Simulation summary

clean MgO(100) surface, surface Mg atom (bonded to 4 O, and to 2 F of the adsorbate; level with the adsorbate-free surface's top heavy atom; one of 2 alike) beside reacted hexafluorobutadiene (split into C4F5 (on Mg and O) and F (on Mg)), θ = 0.71 nm⁻² by HSE06 ΔSCF on r2SCAN+rVV10 geometries (remark: its lab check passed, but had no case like this; other products may be lower) -> core-level Mg 2p3/2 binding-energy shift (relative to the substrate's own line) 1.12 eV
gaseous GeCl4(NH3), name: amminetetrachlorogermanium by binary-encounter-Bethe (BEB) theory on G0W0 levels//ωB97X-D3(BJ) (remark: not checked against measurements) -> electron energy at the peak of the ionization cross section 68 eV
polar orthorhombic HfO2 (Pca2₁) with C on 1.56% of anion sites, charge-compensated by vacancies on 1.56% of O sites, no external stress, supercell composition Hf32CO62 by r2SCAN+rVV10 (remark: not checked against measurements) -> lattice constant a 5.210 Å, lattice constant b 5.038 Å, lattice constant c 5.064 Å
am-InGaZnO4 with a surface OH concentration of 6.9 per nm², surface O atom (bonded to H and In, and to Sn of the adsorbate; donating an H bond to O; 0.2 Å above the adsorbate-free surface's top heavy atom) beside the adsorbed product of the step O-Sn(OMe)3* + H2O → O-Sn(OH)(OMe)2* + MeOH (earlier: Sn(OMe)4 monomer binds at O-H and loses OMe as MeOH), θ = 0.86 nm⁻² by r2SCAN+rVV10 (remark: one small patch, and a learned potential made the glass; the surface is metastable, as it has a lower form; the product may have lower forms) -> bond length O-H 1.00 Å, bond length O-In 2.24 Å, bond length O-Sn (to the adsorbate) 2.05 Å, hydrogen-bond length from H to its acceptor (donated to O) 1.66 Å
SiH4* → SiH3* + H* on the Si/Ti-terminated C54-TiSi2(131) surface (lattice parameters a < b < c) by r2SCAN+rVV10//rev-vdW-DF2 (remark: the same calculation in rev-vdW-DF2 missed its lab check) -> activation barrier from the adsorbed reactant 0.09 eV, energy of the transition state relative to the gas-phase reactant -1.10 eV
indium(III) phosphide, silicon-vacancy pair (SiIn–VIn), charge -1, spin 1/2, about C1 symmetry, nucleus: P with 4 In at 2.56 to 2.60 Å, 4.05 Å from the atom with the most spin by r2SCAN on HSE06 geometries -> net spin on the atom (in its Voronoi cell) 0.043 electrons
the gas-phase protolysis MoOCl3F + HF → MoOCl2F2 + HCl by CCSD(T)//ωB97X-D3(BJ) (remark: the same calculation in ωB97M-V missed its lab check on activation energies; its basis overbinds saddles with such heavy atoms, so the barrier is probably too low) -> activation enthalpy at 298 K (from separated reactants, singlet path) 26.7 kJ/mol
alpha-quartz germania [P3_121], fluorine-vacancy pair (FO–VGe), q = 0, S = 1/2, approximately C1 symmetry by r2SCAN on HSE06 geometries -> net spin on all the F atoms 0.00 electrons, net spin on all the Ge atoms -0.01 electrons, net spin on all the O atoms 1.01 electrons